{"compound": "MoCo", "system": "(101) slab, ≈8-Å-thick layer, film plane {111} in the underlying cubic frame", "method": "PBEsol", "work function [eV]": 5.1}
{"compound": "SnGeSeTe", "space_group": "R3m", "system": "I_Te center, substituted fraction x = 1/7", "method": "optB88-vdW", "remark": "doubtful: it relaxed to a cell whose proportions differ from the given one's by over 8%", "substitution energy [eV]": 0.1}
{"compound": "frohbergite (FeTe₂)", "system": "(010) facet, 9.4 Å thick layer", "method": "PBE", "remark": "doubtful", "mean distance to the nearest neighbour [Å]": 2.501, "distance between the film's outermost nuclei [Å]": 8.176, "shortest distance between two atoms [Å]": 2.431}
{"compound": "B₆P₅N", "space_group": "Cm", "system": "S_P center (site 3 of 3), S doping level: 6.67%", "method": "r²SCAN", "lattice constant a [Å]": 5.367, "lattice constant b [Å]": 9.321, "lattice constant c [Å]": 5.360, "mean distance from the doped site to its 4 nearest neighbours [Å]": 1.990, "change in volume per atom [%]": -0.116}